Calculated properties

ordered chalcopyrite P2SnZn
functional: vdW-DF2
elastic modulus C33: 84.2 GPa
elastic modulus C44: 43.9 GPa
elastic modulus C66: 43.6 GPa

Cd3Cs2Te4 [Ibam, no. 72]
functional: r2SCAN+rVV10, corrected for spin-orbit coupling
calculated minimum vertical gap between the valence and conduction bands: 1.95 eV
experiment: band gap 2.45 eV (single crystal, direct, undoped)